DFT results

IrTb₆Br₁₀ (space group P1̄); r2SCAN+rVV10; bulk modulus 22 GPa
IrZr₂P (space group P2₁/m); r²SCAN; bulk modulus 166 GPa
Rh₇Y₃As₄ (space group C2/m); r²SCAN; bulk modulus 163 GPa
ZnPtEr (space group Pnma); r²SCAN; bulk modulus 120 GPa